DFT results

When Cd3KCs2As3 [P63/mcm, hexagonal] is calculated with HSE06, the calculated electronic band gap is 0.5 eV.